crystal & symmetry & case & method & result \\
\hline
olivine magnesium orthosilicate & - & Cl$_\text{O}$ center, Wyckoff position 8d at (0.16, 0.53, 0.28) & HSE06 & E(−/+) - E$_{VBM}$ 5.51 eV; E$_{CBM}$ - E(−/+) 1.18 eV \\
Ba$_{4}$Sn$_{3}$O$_{10}$ (001) & I4/mmm & outermost layer O, subsurface Ba & r²SCAN & γ$_{surf}$ 0.53 J m⁻² \\